DFT results

1. MoWNb2S4Se4 in Pmm2: PET-MAD-S 1.6 (machine-learned potential) (remark: doubtful: it includes the strain energy of another functional's geometry) mixing enthalpy with respect to P-6m2 MoNbS2Se2 and P-6m2 WNbS2Se2 0.093 meV per atom